crystal, symmetry, functional, magnetic moment per atom [μB/atom]
Ce3O2N2Te, P-4m2, r²SCAN, 0.0
MgRhSb, F-43m, LDA, 0.0
SnCsICl2, "Pmc2_1, orthorhombic", r2SCAN+rVV10, 0.0
CoTiSi, "P-62m, hexagonal", r²SCAN, 0.0
ZnLu2O2I4, "P-4m2, tetragonal", r²SCAN, 0.0
InTlI2, "R-3m, rhombohedral", HSE06+D3, 0.0
Ba2(NO3)(OH)3, P-62m, r2SCAN+rVV10, 0.0
SnCdTeO6, "P312, trigonal", r²SCAN, 0.0
Al2ZnZr, "P4/mmm, tetragonal", r²SCAN, 0.0
Mo9Ti5P7, "P-6, hexagonal", PBEsol, 0.0
CdCN2, "R-3m, rhombohedral", r2SCAN+D4, 0.0
BiCaO2Br, "I4mm, tetragonal", r2SCAN+rVV10, 0.0